Simulation summary

* α-cristobalite SiO2(101) with 4.9 Cl per nm², etch step (*O)2SiCl2 + HF(g) → (*O)SiCl2F + *OH (HF breaking the Si-O back bond; once the site has reacted with 1 HCl), 1.63 nm² cell: transition-state theory on HSE06-D3(BJ)//r2SCAN+rVV10 (remark: r2SCAN+rVV10 missed its lab check on barriers) log10(r/s⁻¹) for barrier crossing per vacant site from the gas at 1 Torr and 25 °C -18.1, log10(r/s⁻¹) for barrier crossing per vacant site from the gas at 1 Torr and 250 °C -9.4, log10(r/s⁻¹) for barrier crossing per vacant site from the gas at 1 Torr and 600 °C -4.8, log10 k (k in s⁻¹, reaction from the adsorbed state, 25 °C) -11.1